Calculated properties

phonons alone in r2SCAN, at 300 K predicts that tetragonal Li$_{2}$HfPt$_{2}$Ag in #123 has an electron MFP at room temperature from r²SCAN of 18.4 nm.
phonons alone in r2SCAN, at 300 K predicts that cubic LiErHg$_{2}$ in #225 has an electron MFP at room temperature from r²SCAN of 5.3 nm.
phonons alone in r2SCAN, at 300 K predicts that cubic PbRe$_{4}$O$_{12}$ in #229 has an electron MFP at room temperature from r²SCAN of 17.4 nm.
phonons alone in r2SCAN, at 300 K predicts that Li2MgAl in F-43m has an electron MFP at room temperature from r²SCAN of 16.7 nm.
phonons alone in r2SCAN, at 300 K predicts that orthorhombic Ca$_{2}$Cu$_{9}$Au in #65 has an electron MFP at room temperature from r²SCAN of 16.5 nm.
phonons alone in r2SCAN, at 300 K gives YSc2P2S in Immm an electron MFP at room temperature from r²SCAN of 13.1 nm.
phonons alone in r2SCAN, at 300 K gives monoclinic Co$_{2}$Al$_{9}$ in #14 an electron MFP at room temperature from r²SCAN of 10.3 nm.
phonons alone in r2SCAN, at 300 K predicts that hexagonal Sc$_{2}$AsTe in #194 has an electron MFP at room temperature from r²SCAN of 7.6 nm.